DFT results

| formula | symmetry | method | energy relative to the Cmm2 (form 1) structure [meV/atom] |
|---|---|---|---|
| WMoO6 | P21/c | DFT (PBEsol) | 45.32 |